Q: What does HSEsol give for PtMg₇Ag₁₆Si₈Se₃₂ [P-42m]?
A: The formation energy is -0.56 eV per atom.